At the DFT (PBEsol) level, triclinic FrGaSSe in P-1, triclinic shows a bulk modulus K of 15 GPa.
At the PET-MAD-S 1.6 (machine-learned potential) level, cubic WRuGe$_2$ in Fm-3m, cubic shows a bulk modulus K of 196 GPa.
At the EAM (force field) level, monoclinic PdPtNi$_3$ in Pm, monoclinic shows a bulk modulus K of 184 GPa.
According to DFT (r2SCAN), HfTaIr6 in Fm-3m has a bulk modulus K of 329 GPa.
According to SevenNet-l3i5 (machine-learned potential), monoclinic Sr$_3$Zn$_6$Al$_3$SiGe$_2$ in C2, monoclinic has a bulk modulus K of 54 GPa.
According to PET-OMAD-S (machine-learned potential), orthorhombic ZrSeS in Imma, orthorhombic has a bulk modulus K of 38 GPa.
At the DFT (PBEsol) level, tetragonal In$_2$SiS in P-4m2, tetragonal shows a bulk modulus K of 53 GPa.
At the PET-MAD-S 1.6 (machine-learned potential) level, tetragonal Ru$_3$CuAl$_4$ in P4/mmm, tetragonal shows a bulk modulus K of 190 GPa.
At the SevenNet-0 (machine-learned potential) level, tetragonal BaRhIrSn$_2$ in P4/nmm, tetragonal shows a bulk modulus K of 88 GPa.
According to DFT (PBEsol), orthorhombic SrNiAs$_2$ in Cmcm, orthorhombic has a bulk modulus K of 82 GPa.
According to PET-OMat-S (machine-learned potential), RbAgInCl6 in C2 has a bulk modulus K of 13 GPa.
At the PET-OMat-S (machine-learned potential) level, tetragonal MnFe$_8$ in I4/mmm, tetragonal shows a bulk modulus K of 147 GPa.
At the PET-OMat-S (machine-learned potential) level, tetragonal Fe$_8$Pt in I4/mmm, tetragonal shows a bulk modulus K of 155 GPa.
At the DFT (r2SCAN) level, monoclinic FeCoPt$_3$Ni$_4$ in Cm, monoclinic shows a bulk modulus K of 222 GPa.
At the MACE-MPA-0 (machine-learned potential) level, monoclinic Ti$_2$Co$_3$Ir$_2$Pt in C2/m, monoclinic shows a bulk modulus K of 238 GPa.
According to DFT (r2SCAN), Ta4NiPt in I422 has a bulk modulus K of 241 GPa.
According to DFT (PBEsol), tetragonal LaIrAl$_3$ in I4mm, tetragonal has a bulk modulus K of 99 GPa.
According to DFT (PBEsol), orthorhombic Sr$_2$PdNiAs$_4$ in Amm2, orthorhombic has a bulk modulus K of 81 GPa.
According to PET-OMat-S (machine-learned potential), HfPd2Cu in P4/mmm has a bulk modulus K of 152 GPa.
At the MACE-MPA-0 (machine-learned potential) level, Hf3SnO8 in P-43m shows a bulk modulus K of 224 GPa.
According to MACE-MPA-0 (machine-learned potential), orthorhombic Cu$_2$CdSiSe$_2$Te$_2$ in Fmm2, orthorhombic has a bulk modulus K of 49 GPa.
At the DFT (PBEsol) level, Pd2CuIn in I4/mmm shows a bulk modulus K of 164 GPa.
At the DFT (PBEsol) level, L12 TaIr$_3$ shows a bulk modulus K of 359 GPa.
According to hybrid DFT (HSE06), monoclinic CuCdGaS$_3$ in Cm, monoclinic has a bulk modulus K of 68 GPa.
According to rVV10, orthorhombic Sn$_2$Se$_3$Te in Pmn2$_1$, orthorhombic (remark: doubtful: it relaxed to a cell whose proportions differ from the given one's by over 8%) has a bulk modulus K of 37 GPa.
According to hybrid DFT (HSE06), monoclinic Cd$_2$Si$_2$Sb$_3$As in C2, monoclinic has a bulk modulus K of 56 GPa.
According to vdW-DF2, tetragonal Sr$_4$SbAsBr$_2$ in I-4m2, tetragonal has a bulk modulus K of 29 GPa.
At the SevenNet-l3i5 (machine-learned potential) level, tetragonal AgCu$_2$PSe$_4$ in I-42m, tetragonal shows a bulk modulus K of 57 GPa.
At the hybrid DFT (HSE06) level, orthorhombic Mg$_2$ZnNiO$_4$ in Cmmm, orthorhombic (remark: not the ground state) shows a bulk modulus K of 183 GPa.
At the DFT (PBEsol) level, hexagonal Al$_3$AsSb$_2$ in P6$_3$mc, hexagonal shows a bulk modulus K of 58 GPa.
According to rVV10, orthorhombic NbWSe$_4$ in Pmma, orthorhombic has a bulk modulus K of 49 GPa.
According to PET-OMAD-S (machine-learned potential), Pt2Ga2Al in P-3m1 has a bulk modulus K of 142 GPa.